At the DFT (r2SCAN) level, Co2Al intermetallic (space group P4/mmm) shows a formation energy of -0.32 eV per atom.
According to r²SCAN+rVV10, Hf4CO (space group P-3m1) has a formation energy of -1.30 eV per atom.
According to r²SCAN+rVV10, Cu7Ag3 intermetallic (space group P4/mmm) has a formation energy of 0.05 eV per atom.
At the DFT (r2SCAN) level, Cu2MgSiTeSe3 (space group Cm) shows a formation energy of -0.55 eV per atom.